DFT results

| Crystal | Symmetry | Case | expt. | Method | Remark | Result |
|---|---|---|---|---|---|---|
| Nb4MoCN4 | P3m1 | neutral Nb vacancy (site 1 of 4), 40-atom cell, from the pure elements | - | MS-PBEl | doubtful: it includes the strain energy of another functional's geometry | defect formation energy 4.04 eV |
| Ba2HfMoO6 | Fm-3m | neutral Ba vacancy, 40-atom cell | - | DFT-r2SCAN | - | density of states within about 0.4 eV of the Fermi level 0.284 states/eV per atom; spin polarisation near the Fermi level 95.49 %; net spin moment of the cell 6 μB; largest spin moment on one atom 0.929 μB |
| AlTa₂C MAX phase | P6₃/mmc | - | band gap 0 eV (211 MAX phase, a metal, no gap) | BEEF-vdW | - | calculated band gap 0.00 eV |
| Ag₅Au₂Pd | Pbam | - | - | DFT-r2SCAN | - | lattice constant a 5.733 Å; lattice constant b 11.45 Å; lattice constant c 4.136 Å |
| Al₂CuAu₆ | Fmmm | - | - | r²SCAN+D3(BJ)-ATM | - | volume 16.0 Å³/atom |
| SrPdSb | P63/mmc | - | - | DFT-PBEsol | - | energy of formation -0.89 eV/atom |
| ScCuZrSe4 | Imma | Hf substituting for Sc, 1 in 4 | - | WC | doubtful: it includes the strain energy of another functional's geometry | substitution energy 0.83 eV |
| Heusler Co₂MnSi | Fm3̄m | point defect Ir_Mn, 1 in every 8 substituted | - | DFT-PBEsol | - | net spin moment of the cell 38 μB; largest spin moment on one atom 2.948 μB |
| NiNa₂O₂ | Immm | point defect Al_Ni, 25% Al-doped, at a (100) biaxial strain of -0.5% (ordered structure's axes) | - | DFT (LDA) | - | net spin moment of the cell 0.974 μB; largest spin moment on one atom 0.571 μB |
| InZrSc | - | thin film exposing the (100) face, about 8 Å thick, with thallium in place of the outermost indium | - | DFT-PBEsol | - | work function 3.18 eV |
| thallium(I) astatide | Fm3̄m | (001) face, 3.5-Å-thick slab | - | HISS | - | ionization energy 5.70 eV |
| VNb₃ | Fm3̄m | (110) face, 6.8-Å-thick slab | - | PET-MAD-S 1.6 (machine-learned potential) | - | surface energy 2.33 J/m2 |
| rhombohedral barium bismuth oxide | - | point defect Au_Bi (site 2 of 2), 1 in every 6 substituted | - | HISS | doubtful | calculated widest gap near the Fermi level 1.456 eV |
| PbBrI | Pnma | (100) surface, 8.7 Å film | - | PBEsol+D3(BJ) | - | electron affinity 3.09 eV |
| SnV₂HfS₈ | Pm | - | - | DFT-r2SCAN | doubtful: it includes the strain energy of another functional's geometry | energy of formation -1.04 eV/atom |
| Ba2Ca2Sn2As3P | Cm | - | - | DFT-r2SCAN | - | energy of formation -1.02 eV/atom |
| bismuth platinate | Fd3̄m | point defect Cd_Bi, 1 in every 8 substituted | - | DFT-PBEsol | - | substitution energy -0.16 eV |
| Mo₃ZrS₇Te | P3m1 | point defect V_Mo[0] (site 3 of 3), cell size N_atoms = 36 | - | r²SCAN+rVV10 | - | density of states within about 0.4 eV of the Fermi level 0.307 states/eV per atom |
| NiPS | Pca2₁ | point defect V_Ni[0], cell size N_atoms = 24 | - | DFT-r2SCAN | - | mean outward shift of the defect site's first shell of neighbours 0.018 Å; largest shift of a host atom 0.074 Å |
| Pb₂ScBa₃O₉ | P3̄m1 | - | - | SG4 | - | density of states within about 0.4 eV of the Fermi level 0.676 states/eV per atom |
| In₂Ag₄YCe | P4/mmm | - | - | MVS | - | net moment 0.14 μB/atom |
| BaSnBi2 | Cmcm | - | - | MACE-MPA-0 (machine-learned potential) | - | bulk modulus 32 GPa |
| AlCdScAg | Pmmm | - | - | r²SCAN-L | - | density of states within about 0.4 eV of the Fermi level 0.659 states/eV per atom |
| Al₂In₃As₅ | C2/m | point defect V_Al[0], pure-element reservoirs, 30-atom supercell | - | DFT (LDA) | doubtful: it includes the strain energy of another functional's geometry | defect formation energy 1.99 eV |